First-principles data

[PBEsol+DMFT] NiCu3Al (R3m): largest lasting moment of a d shell in the paramagnet = 0.212 μB, largest instantaneous moment of a d shell = 0.999 μB, mass enhancement of the quasiparticles = 1.583